DFT results

Compound & Symmetry & Case & Theory & Magnetization M [μB per atom] \\
\hline
Ba2BiIrO6 & Fm-3m & - & AM05 & 0.0 \\
Pr$_{2}$NiTiO$_{6}$ & Fm$\bar{3}$m & at 12 GPa & r2SCAN & 0.6 \\
TaMo$_{3}$S$_{5}$Se$_{3}$ & P3m1 & +2% biaxial strain in the (0001) plane & LDA & 0.0 \\
MgCdV$_{3}$O$_{8}$ & P6$_{3}$mc & - & r2SCAN & 0.2 \\
FeSn2 & Fmmm & +2% uniaxial strain along [001], other dimensions held & PBE & 0.0 \\
VFeP2S6 & C2 & at 4 GPa & r2SCAN & 0.1 \\
TiFe$_{2}$Co & Amm2 & - & PBE & 1.2 \\
Sc$_{2}$BiFeO$_{6}$ & R3 & +1.5% biaxial strain in the (11-20) plane & PBEsol & 0.5 \\